DFT results

According to r2SCAN+rVV10, a full inhibitor layer of bis(dimethylamino)dimethylsilane (bound by SiMe2(NMe2)2 + H* → SiC4H12N* + C2H7N) on a-Al2O3 with a surface OH coverage of 7.2 per nm² (lateral cell area 1.11 nm², 1.8 molecules per square nanometre) (remark: one patch of a glass that a learned potential made; the full layer is bonded otherwise than a lone molecule; the slab has a lower form) has an average silicon–oxygen distance for the bonds that attach the adsorbate to the surface of 1.65 Å, a mean net Bader charge of the largest adsorbed fragment per molecule of 0.86 e and a change in the cell's dipole moment from the uninhibited surface (positive if its positive end points outward) of 0.11 e Å.